Computed values

## free-standing ZrO$_2$ slab (parent phase: polar orthorhombic Pca21, orientation: (001), cation layers: 2), polar axis c, with 1 × (F⁻ added on the positive face and O replaced by F on the negative face) per 27 Å² cell, faces named by its polarization as cut
one-shot HSE06 on r2SCAN+rVV10 orbitals and geometries results
remark: not checked against measurements; the film left that phase as it relaxed, and what it became depends on the search; the k-mesh can miss a band edge
ionization potential E$_{vac}$ − E$_{VBM}$ at the positively polarized surface: 9.53 eV
IP (P⁻ surface): 8.66 eV
E$_{vac}$ − E$_{CBM}$ at the positive polar face: 4.16 eV
χ (P⁻ surface): 3.29 eV
computed band gap (counting any surface states): 5.37 eV

## nonpolar o-phase (Pbcn) HfO$_2$ (100) film with 6 layers of metal ions and vacuum on both sides, indexed on a 4.9 × 5.7 × 5.2 Å cell, with 1 H2O taken up on each face per 30 Å² cell
r2SCAN+rVV10 results
remark: not checked against measurements; sensitive to the arrangement of H; the k-mesh can miss a band edge
average ionization potential of the two surfaces: 7.13 eV
electron affinity E$_{vac}$ − E$_C$ (avg. of both sides): 2.29 eV
computed band gap (counting any surface states): 4.85 eV